- Au₂Fe (space group I4/mmm, No. 139): r2SCAN avg. Bader charge (Fe) 0.77 e, avg. Bader charge (Au) -0.38 e
- Al₂Cl₈Ti (space group C2/c, No. 15): r2SCAN+U+rVV10 avg. Bader charge (Al) 2.45 e, avg. Bader charge (Ti) 1.55 e, avg. Bader charge (Cl) -0.81 e
- Rb₂S₄Te (space group C2/m, No. 12): r2SCAN+rVV10 avg. Bader charge (Rb) 0.82 e, avg. Bader charge (Te) 0.51 e, avg. Bader charge (S) -0.54 e
- YHf3Fe8 (space group R3m): r2SCAN avg. Bader charge (Y) 1.43 e, avg. Bader charge (Hf) 1.25 e, avg. Bader charge (Fe) -0.65 e
- As₂NiRb₂ (space group Cmcm, No. 63): r2SCAN+rVV10 avg. Bader charge (Rb) 0.74 e, avg. Bader charge (Ni) 0.00 e, avg. Bader charge (As) -0.74 e
- AsIr₂SiSr (space group I4mm, No. 107): r2SCAN avg. Bader charge (Sr) 1.40 e, avg. Bader charge (Ir) -1.04 e, avg. Bader charge (Si) 1.01 e, avg. Bader charge (As) -0.31 e
- Ag₂BrF₂ (space group Immm, No. 71): r2SCAN avg. Bader charge (Ag) 0.87 e, avg. Bader charge (Br) -0.29 e, avg. Bader charge (F) -0.72 e
- BiInSn₂ (space group P4/mmm, No. 123): r2SCAN+rVV10 avg. Bader charge (In) 0.15 e, avg. Bader charge (Sn) 0.01 e, avg. Bader charge (Bi) -0.18 e
- BaZnIn2Ge (space group Imm2): r2SCAN avg. Bader charge (Ba) 1.26 e, avg. Bader charge (Zn) -0.09 e, avg. Bader charge (In) -0.16 e, avg. Bader charge (Ge) -0.84 e
- CuI₄KSr (space group P2₁/m, No. 11): r2SCAN+rVV10 avg. Bader charge (K) 0.85 e, avg. Bader charge (Sr) 1.56 e, avg. Bader charge (Cu) 0.34 e, avg. Bader charge (I) -0.69 e
- AlCr₂V₂ (space group R3̄m, No. 166): r2SCAN avg. Bader charge (V) 0.40 e, avg. Bader charge (Cr) -0.52 e, avg. Bader charge (Al) 0.25 e
- HfMo₈Zr₃ (space group R3m, No. 160): r2SCAN avg. Bader charge (Hf) 1.39 e, avg. Bader charge (Zr) 1.43 e, avg. Bader charge (Mo) -0.71 e
- InRh₂Te₃ (space group P3̄m1, No. 164): r2SCAN avg. Bader charge (In) 0.70 e, avg. Bader charge (Rh) -0.33 e, avg. Bader charge (Te) -0.01 e
- Be₂S₃Zn (space group Fdd2, No. 43): r2SCAN avg. Bader charge (Zn) 0.95 e, avg. Bader charge (Be) 1.68 e, avg. Bader charge (S) -1.43 e
- In₆Zn₇ (space group R3̄m, No. 166): r2SCAN avg. Bader charge (Zn) -0.07 e, avg. Bader charge (In) 0.08 e
- WPt5 (space group P-62m): r2SCAN avg. Bader charge (W) 1.44 e, avg. Bader charge (Pt) -0.29 e
- C₉H₁₅NO₇S (space group P1, No. 1): r2SCAN+rVV10 avg. Bader charge (C) 0.47 e, avg. Bader charge (H) 0.12 e, avg. Bader charge (O) -1.20 e, avg. Bader charge (N) -1.47 e, avg. Bader charge (S) 3.86 e
- AuBa₂Bi₅ (space group I4mm, No. 107): r2SCAN+rVV10 avg. Bader charge (Ba) 1.24 e, avg. Bader charge (Au) -0.73 e, avg. Bader charge (Bi) -0.35 e
- RhRu₂Sc₃Sn₃ (space group P6̄2m, No. 189): r2SCAN avg. Bader charge (Sc) 1.54 e, avg. Bader charge (Ru) -1.48 e, avg. Bader charge (Rh) -1.21 e, avg. Bader charge (Sn) -0.16 e
- C₂MgSnZr₄ (space group P6̄m2, No. 187): r2SCAN avg. Bader charge (Zr) 1.38 e, avg. Bader charge (Sn) -0.98 e
- AgRu₃Y₄ (space group P4/mmm, No. 123): r2SCAN avg. Bader charge (Y) 1.51 e, avg. Bader charge (Ru) -1.65 e, avg. Bader charge (Ag) -1.11 e
- MgCO₃·3H₂O (space group P2₁/c, No. 14): r2SCAN+rVV10 avg. Bader charge (Mg) 1.78 e, avg. Bader charge (H) 0.64 e, avg. Bader charge (C) 2.38 e, avg. Bader charge (O) -1.33 e
- anorthite (CAS2) (space group P1̄, No. 2): r2SCAN avg. Bader charge (Ca) 1.67 e, avg. Bader charge (Al) 2.58 e, avg. Bader charge (Si) 3.33 e, avg. Bader charge (O) -1.69 e
- Cd₃Cl₈Ga₂ (space group C2/m, No. 12): r2SCAN+rVV10 avg. Bader charge (Cd) 1.22 e, avg. Bader charge (Ga) 0.76 e, avg. Bader charge (Cl) -0.65 e